DFT results

zirconium germanate [#125] by HSE06 -> mass per unit volume 6.157 g/cc, ⟨d_NN⟩ 1.849 Å, lattice parameter along the a axis 5.119 Å, cell length c 4.691 Å, average distance from Ge to its 6 nearest neighbors 2.046 Å, average distance from Zr to its 6 nearest neighbors 2.203 Å
Mo2W2S3Te5 [#156] by rVV10 -> elastic tensor component C33 54.64 GPa, elastic tensor component C44 14.95 GPa, VRH Poisson's ratio 0.235
VTi3CN3 [#160] by HSE06 -> mean density of states in a window of roughly ±0.4 eV centred on E_F 0.321 states/eV per atom
Zr-Co-Pt compound ZrCoPt2, thin (100)-oriented layer, about 8 Å thick ({110} on the underlying tetragonal axes), with Ir for the outermost Co by PBEsol -> mean density of states in a window of roughly ±0.2 eV centred on E_F 0.814 states/eV per atom, DOS spin polarization near E_F -20.37 %, max. atomic spin moment m_s 1.267 Bohr magnetons